DFT results

Crystal	Symmetry	Functional	Electronic permittivity by r2SCAN
Ba4Tm6O13	No. 45	r2SCAN	3.80
Ca3Al2Si3O12	Ia-3d	r2SCAN	3.06
HgCd3Te4	P-43m	r2SCAN	8.77
NaMgBO3	No. 15	r2SCAN	2.60
TiSnO4	Cmmm	r2SCAN	5.24
RbAlF4	P4/mbm	r2SCAN	2.04
SrBi2O6	No. 162	r2SCAN	4.05
Y2Hf2O5Se2	No. 139	r2SCAN	5.24
SrCa2WN4	No. 61	r2SCAN	4.89
AgGa(SO4)2	C2/m	r2SCAN	2.71
CuGa2AsTe2	No. 36	r2SCAN	13.20
Sc2GeTe4	C2/m	r2SCAN	14.71